{"formula": "TiN(001)/a-ZrO2/TiN(001) MIM structure with 5.2 added oxygen atoms per nm²", "case": "Zr atom (bonded to 6 O at 2.08 to 2.25 Å and 1 N at 2.72 Å; 1.9 Å from the defect's centre; 2.7 Å into the amorphous ZrO2 from the electrode's outer plane) at an O vacancy (2.0 Å into the amorphous ZrO2 from the electrode's outer plane) in a stack", "xc": "LAK ΔSCF on r2SCAN geometries", "remark": "atoms' shifts narrowly missed their lab check; one small model of the interface; includes a wider rearrangement of the stack; atoms move off their sites; the defect has rebonded away from its first site; a final state screened by an electron from the metal, up to 1 eV under the poorly screened one; the oxide's binding energies are probably too high", "Zr 3d BE shift vs. ZrF4(g) (solid from E_F, gas from E_vac) [eV]": -8.86}